amorphous mixed oxide of indium, gallium and zinc in the atomic proportions 2:1:1, O atom (bonded to 2 In and 2 Zn; 2.47 Å from the defect) at an O vacancy with one H 2.6 Å away (charge -1; as H on metal; the missing O was bonded to 1 In, 1 Ga and 2 Zn; the metals nearest to the vacant site are Ga at 1.6 Å, In at 1.7 Å, Zn at 2.2 Å, Zn at 2.3 Å and Zn at 3.6 Å) | HSE06 on r2SCAN geometries (remark: such values missed their lab check; a learned potential made the glass; metals trap two of the electrons, and in HSE06 such forms are almost never as stable as charge +1) | C_Q(¹⁷O) 1.97 MHz
amorphous In-Ga oxide (In:Ga = 2:1), O atom (bonded to 4 In and 1 Ga at 2.22 to 2.39 Å), defect-free, quenched sample 7 | HSE06 on r2SCAN geometries (remark: such values missed their lab check; a learned potential made the glass) | C_Q(¹⁷O) 2.24 MHz
amorphous mixed oxide of indium, gallium and zinc in the atomic proportions 1:3:6, O atom (bonded to 1 In and 2 Ga at 1.83 to 2.31 Å), non-defective cell, melt-quench realization 8 | r²SCAN (remark: such values missed their lab check; a learned potential made the glass) | C_Q(¹⁷O) 5.36 MHz | electric field gradient asymmetry parameter 0.24
amorphous In-Ga-Zn oxide (In:Ga:Zn = 1:1:4), O atom (bonded to 1 In, 1 Ga and 2 Zn; 3.71 Å from the defect) at an O vacancy with one H 3.0 Å away (charge -1; as H on metal; the missing O was bonded to 1 In and 2 Zn; the metals nearest to the vacant site are In at 1.5 Å, Zn at 1.7 Å, Zn at 2.6 Å, Ga at 3.1 Å and Zn at 3.1 Å) | r²SCAN (remark: such values missed their lab check; a learned potential made the glass; metals trap two of the electrons, and in HSE06 such forms are almost never as stable as charge +1; the sign means little, as η is near 1) | C_Q(¹⁷O) -2.91 MHz | electric field gradient asymmetry parameter 0.91
amorphous indium-zinc oxide (1:5 In:Zn), O atom (neighbours Zn at 1.96 Å (which has 4 O), Zn at 2.01 Å (4 O), Zn at 2.04 Å (4 O), In at 2.17 Å (3 O); 2.91 Å from the defect) at an O vacancy (charge 0; the missing O was bonded to 2 In and 2 Zn; nearest metals In at 1.7 Å, Zn at 1.9 Å, Zn at 2.1 Å, In at 2.9 Å and Zn at 3.2 Å) | r²SCAN (remark: such values missed their lab check; a learned potential made the glass; it may ionize in a larger cell) | C_Q(¹⁷O) -0.90 MHz | electric field gradient asymmetry parameter 0.39
amorphous Ga-Zn oxide (Ga:Zn = 1:2), O atom (bonded to 4 Zn; 3.83 Å from the defect) at an O vacancy with one H 3.8 Å away (charge -1; as H on metal; the missing O was bonded to 2 Ga and 1 Zn; the metals nearest to the vacant site are Zn at 1.7 Å, Ga at 1.8 Å, Zn at 2.1 Å, Zn at 2.4 Å and Zn at 2.8 Å) | LAK on r2SCAN geometries (remark: such values missed their lab check; a learned potential made the glass; metals trap two of the electrons, and in HSE06 such forms are almost never as stable as charge +1) | C_Q(¹⁷O) 2.45 MHz
amorphous In-Ga oxide (In:Ga = 1:2), O atom (bonded to 1 In and 3 Ga at 1.95 to 2.24 Å), defect-free, quenched sample 6 | r²SCAN (remark: such values missed their lab check; a learned potential made the glass) | C_Q(¹⁷O) -2.40 MHz | electric field gradient asymmetry parameter 0.22
amorphous indium-gallium oxide (1:5 In:Ga), O atom (bonded to 3 Ga at 1.85 to 1.92 Å), non-defective cell, melt-quench realization 8 | r²SCAN (remark: such values missed their lab check; a learned potential made the glass) | C_Q(¹⁷O) 4.72 MHz | electric field gradient asymmetry parameter 0.43
amorphous indium-gallium oxide (1:1 In:Ga), O atom (bonded to 1 In and 2 Ga; 2.68 Å from the defect) at an O vacancy holding one H (charge -1; as H on metal; the missing O was bonded to 3 In and 1 Ga; nearest metals Ga at 1.5 Å, In at 2.4 Å, In at 2.4 Å, In at 2.5 Å and Ga at 3.6 Å) | LAK on r2SCAN geometries (remark: such values missed their lab check; a learned potential made the glass; it may ionize in a larger cell; metals trap two of the electrons, and in HSE06 such forms are almost never as stable as charge +1) | C_Q(¹⁷O) 4.53 MHz
amorphous indium-zinc oxide (5:1 In:Zn), O atom (bonded to 3 In and 1 Zn at 2.05 to 2.30 Å), non-defective cell, melt-quench realization 7 | r²SCAN (remark: such values missed their lab check; a learned potential made the glass) | C_Q(¹⁷O) -3.76 MHz | electric field gradient asymmetry parameter 0.72
amorphous indium-zinc oxide (2:1 In:Zn), O atom (bonded to 3 In at 2.02 to 2.07 Å), non-defective cell, melt-quench realization 6 | r²SCAN (remark: such values missed their lab check; a learned potential made the glass) | C_Q(¹⁷O) 5.07 MHz | electric field gradient asymmetry parameter 0.20
amorphous gallium-zinc oxide (1:1 Ga:Zn), O atom (bonded to 2 Ga and 2 Zn; 3.47 Å from the defect) at interstitial H (charge -1; as H on metal; nearest metals Zn at 1.7 Å, Zn at 1.7 Å, Ga at 3.1 Å, Ga at 3.2 Å and Ga at 3.4 Å) | LAK on r2SCAN geometries (remark: such values missed their lab check; a learned potential made the glass; usually not the lowest form at this charge) | C_Q(¹⁷O) -3.24 MHz
amorphous mixed oxide of indium, gallium and zinc in the atomic proportions 1:4:1, O atom (bonded to 2 Ga and 1 Zn; 2.47 Å from the defect) at interstitial H (charge -1; as H on metal; nearest metals Ga at 1.7 Å, Ga at 1.8 Å, Ga at 2.7 Å, Ga at 2.9 Å and Zn at 3.2 Å) | HSE06 on r2SCAN geometries (remark: such values missed their lab check; a learned potential made the glass; usually not the lowest form at this charge) | C_Q(¹⁷O) 5.88 MHz
amorphous indium-gallium oxide (3:1 In:Ga), O atom (bonded to 1 In and 2 Ga; 2.56 Å from the defect) at an O vacancy (charge 0; the missing O was bonded to 2 In and 2 Ga; nearest metals Ga at 1.7 Å, In at 2.3 Å, Ga at 2.4 Å, In at 2.5 Å and Ga at 3.5 Å) | LAK on r2SCAN geometries (remark: such values missed their lab check; a learned potential made the glass; the structure isn't a minimum in HSE06; it may ionize in a larger cell; the sign means little, as η is near 1) | C_Q(¹⁷O) -4.67 MHz
amorphous gallium-zinc oxide (1:5 Ga:Zn), O atom (bonded to 4 Zn; 2.90 Å from the defect) at interstitial H (charge -1; as a hydroxyl; nearest metals Zn at 2.2 Å, Zn at 2.3 Å, Zn at 2.3 Å, Zn at 2.4 Å and Zn at 2.5 Å) | HSE06 on r2SCAN geometries (remark: such values missed their lab check; a learned potential made the glass; it may ionize in a larger cell; metals trap two of the electrons, and in HSE06 such forms are almost never as stable as charge +1) | C_Q(¹⁷O) 3.11 MHz
amorphous Ga-Zn oxide (Ga:Zn = 2:1), O atom (bonded to 2 Ga and 1 Zn; 3.20 Å from the defect) (the higher in coupling of 2 such) at an O vacancy (charge +2; the missing O was bonded to 3 Ga; nearest metals Ga at 1.9 Å, Ga at 1.9 Å, Ga at 2.1 Å, Ga at 3.2 Å and Zn at 3.5 Å) | LAK on r2SCAN geometries (remark: such values missed their lab check; a learned potential made the glass; includes a lasting rearrangement of the glass) | C_Q(¹⁷O) 4.99 MHz